Simulation summary

With LDA, we obtain for the trigonal TiWCN (11-20) surface (space group P3m1, no. 156) (4.3 Å film) a surface energy per unit area of 3.58 J/m^2. With rev-vdW-DF2, we obtain for the (111) surface of Ir2P (space group Fm-3m) (9.7 Å film) (remark: doubtful: it includes the strain energy of another functional's geometry) a surface energy per unit area of 2.18 J/m^2. With SevenNet-l3i5 (machine-learned potential), we obtain for the monoclinic Ni-Bi compound Ni<sub>3</sub>Bi<sub>4</sub> (001) surface (space group C2/m, no. 12) (5.5 Å film) a surface energy per unit area of 0.14 J/m^2. Calculations on the orthorhombic MgSiN<sub>2</sub> (010) surface (space group Pna2<sub>1</sub>, no. 33) (13.0 Å film) with LDA (remark: doubtful: it includes the strain energy of another functional's geometry) yield a surface energy per unit area of 2.34 J/m^2. Calculations on a (010) slab of monoclinic zirconium titanium nitride (ZrTi<sub>3</sub>N<sub>4</sub>) (space group C2/m, no. 12) (4.6 Å film) with r²SCAN+D3(BJ) (remark: doubtful: it includes the strain energy of another functional's geometry) yield a surface energy per unit area of 3.44 J/m^2. Calculations on the tetragonal LaSi<sub>2</sub>NbO<sub>8</sub> (100) surface (space group I-4m2, no. 119) (10.4 Å film) with GGA-PBE yield a surface energy per unit area of 0.34 J/m^2. With rev-vdW-DF2, we obtain for a (110) slab of orthorhombic cesium yttrium mercury selenide (CsYHgSe<sub>3</sub>) (space group Cmcm, no. 63) (12.2 Å film) (remark: doubtful: it includes the strain energy of another functional's geometry) a surface energy per unit area of 0.46 J/m^2. Calculations on a (100) slab of monoclinic cobalt nickel silicide (CoNiSi<sub>2</sub>) (space group P2<sub>1</sub>, no. 4) (4.4 Å film) with PET-OMat-S (machine-learned potential) yield a surface energy per unit area of 1.27 J/m^2. Calculations on a (100) slab of orthorhombic indium gallium antimonide (InGaSb<sub>2</sub>) (space group Pmn2<sub>1</sub>, no. 31) (8.9 Å film) with PBE+D3 (remark: doubtful: it includes the strain energy of another functional's geometry) yield a surface energy per unit area of 0.45 J/m^2. With GGA-PBE, we obtain for the face-centered cubic Pd (111) surface (6.8 Å film) a surface energy per unit area of 1.37 J/m^2. Measurements on Pd (fcc, Fm-3m) find a mean surface energy of 2.1 J/m². With SevenNet-0 (machine-learned potential), we obtain for the (110) surface of NbO (space group Pm-3m) (16.8 Å film) a surface energy per unit area of 1.56 J/m^2. With PET-MAD-S 1.6 (machine-learned potential), we obtain for the rhombohedral Ag-Al compound AgAl (10-10) surface (space group R-3m, no. 166) (4.2 Å film) a surface energy per unit area of 1.03 J/m^2. With SevenNet-0 (machine-learned potential), we obtain for the D022 NbPd<sub>3</sub> (100) surface (space group I4/mmm, no. 139) (7.9 Å film) a surface energy per unit area of 1.38 J/m^2. Calculations on the B1 HfN (001) surface (13.5 Å film) with GGA-PBE (remark: doubtful: it includes the strain energy of another functional's geometry) yield a surface energy per unit area of 1.47 J/m^2. Calculations on the α-quartz SiO<sub>2</sub> (0001) surface (12.7 Å film) with RPBE+D3 (remark: doubtful: it includes the strain energy of another functional's geometry) yield a surface energy per unit area of 2.24 J/m^2. As measured, SiO2 (quartz, P3121) has a mean surface energy of 0.78 J/m² (powder). With GGA-PBE, we obtain for the orthorhombic Sr-Pt-Cd compound Sr<sub>2</sub>Pt<sub>2</sub>Cd (100) surface (space group Immm, no. 71) (6.8 Å film) a surface energy per unit area of 0.74 J/m^2. With MACE-MPA-0 (machine-learned potential), we obtain for a (100) slab of orthorhombic nickel silicide (NiSi) (space group Pmmn, no. 59) (13.3 Å film) (remark: doubtful) a surface energy per unit area of 1.66 J/m^2. Calculations on a (11-20) slab of trigonal gallium aluminum nitride (GaAlN<sub>2</sub>) (space group P3m1, no. 156) (9.4 Å film) with GGA-PBEsol yield a surface energy per unit area of 2.12 J/m^2. Calculations on the alpha-SnS (010) surface (space group Pnma, no. 62) (4.0 Å film) with GGA-PBE yield a surface energy per unit area of 0.23 J/m^2. Calculations on the FeB-type TiSi (001) surface (space group Pnma, no. 62) (9.9 Å film) with GGA-PBEsol yield a surface energy per unit area of 2.70 J/m^2. With MACE-MPA-0 (machine-learned potential), we obtain for a (11-20) slab of hexagonal strontium calcium oxide (SrCaO<sub>2</sub>) (space group P-6m2, no. 187) (6.8 Å film) a surface energy per unit area of 0.95 J/m^2. With GGA-PBE, we obtain for a (010) slab of orthorhombic yttrium scandium nitride (Y<sub>2</sub>Sc<sub>3</sub>N<sub>5</sub>) (space group Immm, no. 71) (9.4 Å film) a surface energy per unit area of 1.01 J/m^2. Calculations on the orthorhombic Ti-W compound TiW<sub>5</sub> (010) surface (space group Cmmm, no. 65) (6.7 Å film) with GGA-PBEsol (remark: doubtful: it includes the strain energy of another functional's geometry) yield a surface energy per unit area of 3.67 J/m^2. Calculations on a (101) slab of tetragonal cobalt nickel silicide (CoNiSi<sub>4</sub>) (space group P4/mmm, no. 123) (6.2 Å film) with LDA (remark: doubtful: it includes the strain energy of another functional's geometry) yield a surface energy per unit area of 1.57 J/m^2. Calculations on the antifluorite Na<sub>2</sub>Te (110) surface (12.9 Å film) with PET-OMat-S (machine-learned potential) yield a surface energy per unit area of 0.26 J/m^2. Calculations on the trigonal In<sub>3</sub>NPAs (11-20) surface (space group P3m1, no. 156) (4.0 Å film) with GGA-PBEsol yield a surface energy per unit area of 0.39 J/m^2. With GGA-PBE, we obtain for the monoclinic Sn<sub>2</sub>Sb<sub>2</sub>Se<sub>5</sub> (010) surface (space group Cm, no. 8) (5.9 Å film) a surface energy per unit area of 0.05 J/m^2. With GGA-PBEsol, we obtain for the hexagonal Mn-Co compound MnCo (11-20) surface (space group P-6m2, no. 187) (6.1 Å film) (remark: doubtful) a surface energy per unit area of 3.83 J/m^2. Calculations on a (110) slab of orthorhombic titanium zinc silicide (Ti<sub>2</sub>ZnSi) (space group Pmmm, no. 47) (9.0 Å film) with GGA-PBE yield a surface energy per unit area of 1.58 J/m^2. Calculations on the L12 TaCo<sub>3</sub> (111) surface (space group Pm-3m, no. 221) (4.1 Å film) with GGA-PBE (remark: doubtful: it includes the strain energy of another functional's geometry) yield a surface energy per unit area of 2.87 J/m^2. Calculations on the (010) surface of Mg5ZnO6 (space group Cmmm) (12.7 Å film) with GGA-PBEsol yield a surface energy per unit area of 0.99 J/m^2. With GGA-PBEsol, we obtain for the hexagonal WSiC<sub>2</sub> (11-20) surface (space group P6<sub>3</sub>mc, no. 186) (6.2 Å film) a surface energy per unit area of 2.14 J/m^2.